RhSi (space group Pnma), randomly placed interstitial C atoms, 6.0 per 100 lattice sites by DFT (PBEsol) (remark: the interstitials may not be on their most stable site; a cell changed shape, which a film might not allow) => closest C···C contact 3.01 angstrom, smallest separation between any carbon atom and its nearest rhodium neighbour 1.89 angstrom, smallest separation between any carbon atom and its nearest silicon neighbour 1.81 angstrom, closest Rh···Rh contact 2.74 angstrom, smallest separation between any rhodium atom and its nearest silicon neighbour 2.31 angstrom, closest Si···Si contact 2.51 angstrom
Ni2Si (space group Pnma), randomly placed interstitial C atoms, 6.2 per 100 lattice sites by DFT (PBEsol) => closest C···C contact 3.65 angstrom, smallest separation between any carbon atom and its nearest silicon neighbour 1.82 angstrom, smallest separation between any carbon atom and its nearest nickel neighbour 1.90 angstrom, closest Si···Si contact 2.86 angstrom, smallest separation between any silicon atom and its nearest nickel neighbour 2.23 angstrom, closest Ni···Ni contact 2.44 angstrom